bare monoclinic HfO2(001), etch step *HfBr2 + HBr(g) → *HfBr2-Br + H (on 1 O) (HBr splitting its H-Br bond; once the site has reacted with 2 HBr), 1.06 nm² cell
functional: ωB97M-V//r2SCAN+rVV10
remark: not checked against measurements; other bonds change too; the product isn't quite the equation's; the surface is metastable, as it has a lower form
product energy with respect to the separated reactants: -1.49 eV